* ZrSiC$_{2}$ (No. 160), Ga on the Si site, 1/7 substitution: GGA-PBEsol theoretical largest E$_{g}$ near the Fermi energy 1.110 eV, theoretical HOMO-LUMO gap 0.000 eV
* GaAl2Sb3 (Imm2), (010) surface, 19.6 Å film: r²SCAN surface energy γ 0.68 J/m^2
* Ag2Ga2SeS3 (C2): rSCAN (remark: doubtful: it includes the strain energy of another functional's geometry) formation energy from the elements -0.61 eV per atom
* Ti$_{4}$AlCN$_{2}$ (No. 156): revPBE density of electronic states g(E) within roughly 0.4 eV on either side of the Fermi level 0.346 states/eV per atom
* Al$_{8}$C$_{3}$Si$_{3}$ (No. 2), neutral Al vacancy (site 1 of 4), 28-atom supercell: GGA-PBEsol (remark: doubtful: the result may have an error that comes from the set-up or the analysis) average nearest-neighbor outward relaxation at the defect site 0.187 angstrom
* MoSi4C5 (P3m1), neutral Si vacancy (site 1 of 4), 40-atom cell, from the pure elements: LDA (remark: doubtful: it includes the strain energy of another functional's geometry) E$_{form}$ 5.58 eV
* ScZrCu$_{2}$ (No. 123), (110) facet, film thickness 4.5 Å: GGA-PBE (remark: doubtful: it includes the strain energy of another functional's geometry) surface energy γ 1.39 J/m^2
* RhCuAl$_{4}$ (No. 97): PET-MAD-S 1.6 (machine-learned potential) (remark: without LO-TO splitting) maximum zone-center phonon frequency (no LO-TO splitting) 355 cm^-1